DFT (PBEsol) run on ZrIr2Si2 in I4/mmm, H_i finished: single-atom hydrogen binding energy in the host = -0.63 eV, volume change on inserting one H atom = 2.1 Å^3, change in the cell's net magnetic moment due to a single hydrogen interstitial = 0.00 μ_B
r2SCAN meta-GGA run on BeAl4B2O10 in P-1, interstitial H finished: single-atom hydrogen binding energy in the host = -3.90 eV, volume change on inserting one H atom = 3.5 Å^3, change in the cell's net magnetic moment due to a single hydrogen interstitial = 1 μ_B
r2SCAN meta-GGA run on Lu5Pd2Bi in I4/mcm, H_i finished: single-atom hydrogen binding energy in the host = 1.06 eV, volume change on inserting one H atom = 1.5 Å^3, change in the cell's net magnetic moment due to a single hydrogen interstitial = 0.00 μ_B
DFT (PBEsol) run on MgCoNiSi2 in P4/nmm, H_i finished: single-atom hydrogen binding energy in the host = -0.30 eV, volume change on inserting one H atom = 2.3 Å^3, change in the cell's net magnetic moment due to a single hydrogen interstitial = 0.00 μ_B
r2SCAN meta-GGA run on PuAl4 in I4/mmm, H_i finished: single-atom hydrogen binding energy in the host = -0.24 eV, volume change on inserting one H atom = 1.5 Å^3, change in the cell's net magnetic moment due to a single hydrogen interstitial = 0.21 μ_B
r2SCAN meta-GGA run on LaAl6 in P4_2/mnm, H_i finished: single-atom hydrogen binding energy in the host = -0.31 eV, volume change on inserting one H atom = 2.1 Å^3, change in the cell's net magnetic moment due to a single hydrogen interstitial = 0.00 μ_B
r2SCAN meta-GGA run on ThCoGe2Si in I4mm, H_i finished: single-atom hydrogen binding energy in the host = -0.68 eV, volume change on inserting one H atom = 3.2 Å^3, change in the cell's net magnetic moment due to a single hydrogen interstitial = 0.00 μ_B
r2SCAN meta-GGA run on NdMg3 in Fm-3m, H_i (remark: 4f moments left out) finished: single-atom hydrogen binding energy in the host = 0.20 eV, volume change on inserting one H atom = -0.6 Å^3, change in the cell's net magnetic moment due to a single hydrogen interstitial = 0.00 μ_B
r2SCAN meta-GGA run on SmPd2Si2 in I4/mmm, H_i (remark: 4f moments left out) finished: single-atom hydrogen binding energy in the host = -0.49 eV, volume change on inserting one H atom = 3.0 Å^3, change in the cell's net magnetic moment due to a single hydrogen interstitial = 0.00 μ_B
r2SCAN meta-GGA run on LuMg2 in P4/nmm, H_i finished: single-atom hydrogen binding energy in the host = 1.14 eV, volume change on inserting one H atom = 1.9 Å^3, change in the cell's net magnetic moment due to a single hydrogen interstitial = -0.84 μ_B
r2SCAN meta-GGA run on Lu5Pt2Ga in I4/mcm, H_i finished: single-atom hydrogen binding energy in the host = 1.16 eV, volume change on inserting one H atom = 0.0 Å^3, change in the cell's net magnetic moment due to a single hydrogen interstitial = 0.00 μ_B
r2SCAN meta-GGA run on Ru4B5 in P6_3/mmc, H_i finished: single-atom hydrogen binding energy in the host = -0.95 eV, volume change on inserting one H atom = 3.1 Å^3, change in the cell's net magnetic moment due to a single hydrogen interstitial = 0.00 μ_B
r2SCAN meta-GGA run on YAl2Si2 in P-3m1, H_i finished: single-atom hydrogen binding energy in the host = -0.43 eV, volume change on inserting one H atom = 3.4 Å^3, change in the cell's net magnetic moment due to a single hydrogen interstitial = 0.00 μ_B
r2SCAN meta-GGA run on LuOsGa3 in Pm-3m, H_i finished: single-atom hydrogen binding energy in the host = -0.38 eV, volume change on inserting one H atom = 4.0 Å^3, change in the cell's net magnetic moment due to a single hydrogen interstitial = 0.00 μ_B
r2SCAN meta-GGA run on ReAlSi in Cmcm, H_i finished: single-atom hydrogen binding energy in the host = -1.75 eV, volume change on inserting one H atom = 3.3 Å^3, change in the cell's net magnetic moment due to a single hydrogen interstitial = 0.00 μ_B
r2SCAN meta-GGA run on Ba4Sr2Al9 in R-3m, H_i finished: single-atom hydrogen binding energy in the host = 0.64 eV, volume change on inserting one H atom = -4.1 Å^3, change in the cell's net magnetic moment due to a single hydrogen interstitial = 0.00 μ_B
r2SCAN meta-GGA run on Mg3Pd in P63cm, interstitial H finished: single-atom hydrogen binding energy in the host = 0.09 eV, volume change on inserting one H atom = 2.2 Å^3, change in the cell's net magnetic moment due to a single hydrogen interstitial = 0.00 μ_B
r2SCAN meta-GGA run on Dy5Pd2Sb in I4/mcm, H_i (remark: 4f moments left out) finished: single-atom hydrogen binding energy in the host = 1.06 eV, volume change on inserting one H atom = 1.0 Å^3, change in the cell's net magnetic moment due to a single hydrogen interstitial = 0.00 μ_B
r2SCAN meta-GGA run on CaCN2 (calcium carbodiimide) in R-3m, H_i finished: single-atom hydrogen binding energy in the host = -1.97 eV, volume change on inserting one H atom = 0.2 Å^3, change in the cell's net magnetic moment due to a single hydrogen interstitial = 1 μ_B
r2SCAN meta-GGA run on Nd3CuAl5 in P2/m, H_i (remark: 4f moments left out) finished: single-atom hydrogen binding energy in the host = 0.64 eV, volume change on inserting one H atom = -4.5 Å^3, change in the cell's net magnetic moment due to a single hydrogen interstitial = 0.00 μ_B
r2SCAN meta-GGA run on PaOsSi3 in I4mm, interstitial H finished: single-atom hydrogen binding energy in the host = -0.62 eV, volume change on inserting one H atom = 2.7 Å^3, change in the cell's net magnetic moment due to a single hydrogen interstitial = 0.10 μ_B
r2SCAN meta-GGA run on SrErAl4 in P6/mmm, H_i (remark: 4f moments left out) finished: single-atom hydrogen binding energy in the host = 0.58 eV, volume change on inserting one H atom = -1.2 Å^3, change in the cell's net magnetic moment due to a single hydrogen interstitial = 0.00 μ_B
r2SCAN meta-GGA run on TbThAl4 in P6/mmm, H_i (remark: 4f moments left out) finished: single-atom hydrogen binding energy in the host = 0.28 eV, volume change on inserting one H atom = -1.2 Å^3, change in the cell's net magnetic moment due to a single hydrogen interstitial = 0.00 μ_B
r2SCAN meta-GGA run on Y4Co2Ni2Sn in Immm, H_i finished: single-atom hydrogen binding energy in the host = 0.78 eV, volume change on inserting one H atom = 3.2 Å^3, change in the cell's net magnetic moment due to a single hydrogen interstitial = 0.19 μ_B
r2SCAN meta-GGA run on Ho2ScNi2 in C2/m, H_i (remark: 4f moments left out) finished: single-atom hydrogen binding energy in the host = 0.90 eV, volume change on inserting one H atom = 0.4 Å^3, change in the cell's net magnetic moment due to a single hydrogen interstitial = 0.00 μ_B
r2SCAN meta-GGA run on CaLuPd2 in P4/mmm, interstitial H finished: single-atom hydrogen binding energy in the host = 0.50 eV, volume change on inserting one H atom = 1.7 Å^3, change in the cell's net magnetic moment due to a single hydrogen interstitial = 0.00 μ_B
r2SCAN meta-GGA run on CaPd3 in Pm-3m, H_i finished: single-atom hydrogen binding energy in the host = 0.57 eV, volume change on inserting one H atom = 2.6 Å^3, change in the cell's net magnetic moment due to a single hydrogen interstitial = 0.00 μ_B
r2SCAN meta-GGA run on Pr3Pt2 in R-3, H_i (remark: 4f moments left out) finished: single-atom hydrogen binding energy in the host = 0.94 eV, volume change on inserting one H atom = -2.6 Å^3, change in the cell's net magnetic moment due to a single hydrogen interstitial = 0.00 μ_B
r2SCAN meta-GGA run on ZrTa4B10 in P6/mmm, H_i finished: single-atom hydrogen binding energy in the host = -1.92 eV, volume change on inserting one H atom = 2.7 Å^3, change in the cell's net magnetic moment due to a single hydrogen interstitial = 0.00 μ_B
r2SCAN meta-GGA run on LaNdThAl6 in P-6m2, H_i (remark: 4f moments left out) finished: single-atom hydrogen binding energy in the host = 0.51 eV, volume change on inserting one H atom = -1.5 Å^3, change in the cell's net magnetic moment due to a single hydrogen interstitial = 0.00 μ_B
r2SCAN meta-GGA run on LuU2Zr2C5 in R-3m, interstitial H finished: single-atom hydrogen binding energy in the host = -0.13 eV, volume change on inserting one H atom = -0.2 Å^3, change in the cell's net magnetic moment due to a single hydrogen interstitial = 1.04 μ_B
r2SCAN meta-GGA run on Co2NiAl3 in Cmcm, H_i finished: single-atom hydrogen binding energy in the host = -0.61 eV, volume change on inserting one H atom = 3.6 Å^3, change in the cell's net magnetic moment due to a single hydrogen interstitial = 0.66 μ_B